Within DFT (r2SCAN), Bi on the W site (BiW) (site 1 of 2) in a sheet of W2MoS6 (25% Bi doping) is found to have a WF of 5.66 eV.
Within DFT (r2SCAN), the RuCoNiAl (110) surface (F-43m, No. 216) (film thickness 8.1 Å) (remark: doubtful) is found to have a WF of 4.58 eV.